Formula; Case; Theory; Volume occupied by a single inserted Se atom [Å^3]; Difference in total cell magnetic moment (with minus without one interstitial Se atom) [μB]
scheelite-type YVO4; Se(i); r2SCAN; 25.4; 2